| Compound | Space group | Method | Remark | E_mix (ref. Ir2Pt2Cu3 and Ir2Pt2Ni3, both C2/m) [meV per atom] |
|---|---|---|---|---|
| Ir4Pt4Cu3Ni3 | P1 | HSE | doubtful: it includes the strain energy of another functional's geometry | 125.4 |